Computed values

Sr₃Zn₂In₉ (Immm) was studied in DFT-r2SCAN, where its density of electronic states at εF equals 0.37 per eV per atom.
Within DFT-r2SCAN, Ta₄GeB₂As (P6̄m2) is found to have a density of electronic states at εF of 0.43 per eV per atom.
Within DFT-r2SCAN, TiRh₃ (Pm3̄m) is found to have a density of electronic states at εF of 0.83 per eV per atom.
TlCu3Te3 (R-3) was studied in r2SCAN+rVV10, where its density of electronic states at εF equals 0.63 per eV per atom.
Within DFT-r2SCAN, La₅CoAg (C2/c) is found to have a density of electronic states at εF of 0.89 per eV per atom.
Within DFT-r2SCAN, Y3Pd12In (P4/mmm) is found to have a density of electronic states at εF of 0.48 per eV per atom.
Within DFT-r2SCAN, Sc₂MgRh (Immm) is found to have a density of electronic states at εF of 0.50 per eV per atom.
Within DFT-r2SCAN, CoIrGa2 (Fm-3m) is found to have a density of electronic states at εF of 0.25 per eV per atom.
CaAgZn (Imm2) was studied in DFT-r2SCAN, where its density of electronic states at εF equals 0.55 per eV per atom.
Ba₃Pd₂P₂ (Immm) was studied in r2SCAN+rVV10, where its density of electronic states at εF equals 0.31 per eV per atom.
Within DFT-r2SCAN, LiY₂Os (Fm3̄m) is found to have a density of electronic states at εF of 0.65 per eV per atom.
Within DFT-r2SCAN, La₂FeCuC (P4/mmm) is found to have a density of electronic states at εF of 0.58 per eV per atom.